Calculated properties

[r2SCAN] orthorhombic La2S2Te in Immm: formation energy = -2.29 eV atom⁻¹
[r²SCAN+SOC] V2IrC in R3m: formation energy = -0.63 eV atom⁻¹
[PBEsol] monoclinic ordered HfSi0.25Ge0.75 in Pm: formation energy = -0.77 eV atom⁻¹
[r²SCAN+rVV10] trigonal WTiSe3Te in P3m1 (remark: doubtful: it includes the strain energy of another functional's geometry): formation energy = -0.71 eV atom⁻¹
[LDA] CsMgAs in C2/m (remark: doubtful: it includes the strain energy of another functional's geometry): formation energy = -0.69 eV atom⁻¹
[r2SCAN] K2ZnSiS4 in I-4: formation energy = -1.20 eV atom⁻¹
[r2SCAN] monoclinic InGaAlSb2As in Cc: formation energy = -0.31 eV atom⁻¹
[PBEsol] Sn7Ge4Si in P3m1: formation energy = 0.09 eV atom⁻¹